Simulation summary

Crystal & Symmetry & System & Method & Remark & Theoretical energy band gap [eV] \\
\hline
ordered Cs0.4Li0.6At & #12 & biaxial ε∥ = +3.6%, (100) plane & HSE06 & - & 3.71 \\
C15 TiCo2 & Fd-3m & +3% biaxial strain in the (110) plane & HSE06 & - & 0.00 \\
CsLi2BiBr6 & R-3 & +1% biaxial strain in the (10-10) plane & r²SCAN+D4 & - & 3.79 \\
GeHgSeTe & P-6m2 & - & HSE06 & - & 0.00 \\
CaYAu2Ge2 & P-3m1 & - & LDA & - & 0.00 \\
La3AuS6 & P-1 & - & PBE0 & - & 2.41 \\
Ga3PSb2 & #156 & keeping the Ga3PAs2 lattice & HSE06 & doubtful & 0.29 \\
InN4ScY2 & #47 & at 10 GPa & mBJ & - & 1.72 \\
Ca2Pd3Si & #166 & biaxial ε∥ = +1%, (11-20) plane & HSE06 & - & 0.00 \\
Nb2Ni & Fmmm & - & optB88-vdW & - & 0.00 \\
GaIn3S2SeTe & #8 & - & r²SCAN+D3(BJ) & - & 1.00 \\
AsNi2 & #129 & keeping the Cu2As lattice & HSE06 & - & 0.00 \\